Crystal & Space group & Method & Result \\
\hline
SrPd$_{2}$InGa & P4/nmm & r²SCAN & quadrupole coupling size (In) 64.7 MHz; highest NQR line (In) 10.8 MHz; field gradient Vzz (Ga) -3.00 ×10²¹ V/m²; field gradient's asymmetry (Ga) 0.00; quadrupole coupling size (Ga) 12.4 MHz; highest NQR line (Ga) 6.21 MHz \\
Ti$_{3}$Mn$_{2}$Ga & P4/mmm & r²SCAN & quadrupole coupling size (Ga) 14.6 MHz; highest NQR line (Ga) 7.30 MHz \\
BaLaBS$_{4}$ & P2$_{1}$/m & r²SCAN & quadrupole coupling size (La) 48.3 MHz; highest NQR line (La) 9.99 MHz; field gradient Vzz (B) -0.30 ×10²¹ V/m²; field gradient's asymmetry (B) 0.89; quadrupole coupling size (B) 0.294 MHz; highest NQR line (B) 0.165 MHz \\
Ca2Ir2In & C2/c & r²SCAN & quadrupole coupling size (In) 320 MHz; highest NQR line (In) 51.9 MHz \\
Ni$_{6}$InSb & Pmm2 & r²SCAN & quadrupole coupling size (Sb) 31.9 MHz; highest NQR line (Sb) 8.67 MHz \\
Mn$_{2}$RuZnN & P4/mmm & r²SCAN & quadrupole coupling size (Ru) 43.6 MHz; highest NQR line (Ru) 13.1 MHz; field gradient Vzz (Zn) 2.03 ×10²¹ V/m²; field gradient's asymmetry (Zn) 0.00; quadrupole coupling size (Zn) 6.00 MHz; highest NQR line (Zn) 1.80 MHz \\
CaMg$_{2}$Pt & Cmcm & r²SCAN & quadrupole coupling size (Mg) 6.20 MHz; highest NQR line (Mg) 1.70 MHz \\
La2CoCuAg & P21/m & r²SCAN & quadrupole coupling size (Cu) 28.4 MHz; highest NQR line (Cu) 15.4 MHz; field gradient Vzz (Ag) -3.78 ×10²¹ V/m²; field gradient's asymmetry (Ag) 0.32 \\
NaUBrCl$_{4}$ & C2/m & r2SCAN+U & quadrupole coupling size (Br) 104 MHz; highest NQR line (Br) 52.8 MHz \\
Sr5Ge2Bi & I4/mcm & r²SCAN & quadrupole coupling size (Bi) 115 MHz; highest NQR line (Bi) 19.2 MHz \\
LaNiCuSn$_{2}$ & P4/nmm & r²SCAN & quadrupole coupling size (Ni) 1.88 MHz; highest NQR line (Ni) 0.941 MHz; field gradient Vzz (Cu) -0.14 ×10²¹ V/m²; field gradient's asymmetry (Cu) 0.00; quadrupole coupling size (Cu) 0.747 MHz; highest NQR line (Cu) 0.374 MHz \\
CaLaPd$_{8}$B$_{2}$ & P6/mmm & r²SCAN & quadrupole coupling size (La) 82.9 MHz; highest NQR line (La) 17.8 MHz; field gradient Vzz (B) -0.62 ×10²¹ V/m²; field gradient's asymmetry (B) 0.00; quadrupole coupling size (B) 0.607 MHz; highest NQR line (B) 0.303 MHz \\
SrCaCdBi$_{2}$ & Cmc2$_{1}$ & r2SCAN+rVV10 & quadrupole coupling size (Ca) 0.805 MHz; highest NQR line (Ca) 0.171 MHz; field gradient Vzz (Cd) -3.23 ×10²¹ V/m²; field gradient's asymmetry (Cd) 0.96 \\
CsRb$_{2}$Na$_{3}$I$_{6}$ & C2/m & r2SCAN+rVV10 & quadrupole coupling size (Rb) 7.60 MHz; highest NQR line (Rb) 3.81 MHz \\
BaCo$_{2}$V$_{2}$O$_{8}$ & R$\bar{3}$ & r2SCAN+U & quadrupole coupling size (Co) 105 MHz; highest NQR line (Co) 22.5 MHz; field gradient Vzz (V) 0.028 ×10²¹ V/m²; field gradient's asymmetry (V) 0.00; quadrupole coupling size (V) 0.036 MHz; highest NQR line (V) 0.008 MHz \\
Nb$_{2}$Cr$_{3}$Ru & P6$_{3}$/mmc & r²SCAN & quadrupole coupling size (Cr) 7.52 MHz; highest NQR line (Cr) 4.12 MHz; field gradient Vzz (Ru) -3.09 ×10²¹ V/m²; field gradient's asymmetry (Ru) 0.80; quadrupole coupling size (Ru) 34.4 MHz; highest NQR line (Ru) 9.41 MHz \\
LaMgCu2 & P63/mmc & r²SCAN & quadrupole coupling size (Mg) 13.0 MHz; highest NQR line (Mg) 3.90 MHz; field gradient Vzz (Cu) 5.39 ×10²¹ V/m²; field gradient's asymmetry (Cu) 0.00; quadrupole coupling size (Cu) 28.6 MHz; highest NQR line (Cu) 14.3 MHz \\
Sr$_{5}$Ni$_{2}$Bi & I4/mcm & r²SCAN & quadrupole coupling size (Bi) 94.9 MHz; highest NQR line (Bi) 15.8 MHz \\
KSrF$_{3}$ & Pnma & r²SCAN & quadrupole coupling size (Sr) 17.7 MHz; highest NQR line (Sr) 2.94 MHz \\
La$_{3}$IrGa$_{3}$Sn$_{2}$ & P$\bar{6}$2m & r²SCAN & quadrupole coupling size (Ga) 35.4 MHz; highest NQR line (Ga) 17.7 MHz; field gradient Vzz (Sn) -24.5 ×10²¹ V/m²; field gradient's asymmetry (Sn) 0.00 \\
CaPdPtAl2 & P4/nmm & r²SCAN & quadrupole coupling size (Pd) 122 MHz; highest NQR line (Pd) 36.6 MHz \\
Ti$_{3}$NiIr$_{2}$ZnAl$_{2}$ & Amm2 & r²SCAN & quadrupole coupling size (Zn) 11.6 MHz; highest NQR line (Zn) 3.39 MHz; field gradient Vzz (Al) 1.38 ×10²¹ V/m²; field gradient's asymmetry (Al) 0.22; quadrupole coupling size (Al) 4.88 MHz; highest NQR line (Al) 1.45 MHz \\
Ta2Nb10RuAu3 & Pmmm & r²SCAN & quadrupole coupling size (Ru) 5.36 MHz; highest NQR line (Ru) 1.60 MHz \\
SrMgPt$_{2}$Al & I$\bar{4}$m2 & r²SCAN & quadrupole coupling size (Mg) 3.52 MHz; highest NQR line (Mg) 1.06 MHz; field gradient Vzz (Al) 0.10 ×10²¹ V/m²; field gradient's asymmetry (Al) 0.00; quadrupole coupling size (Al) 0.340 MHz; highest NQR line (Al) 0.102 MHz \\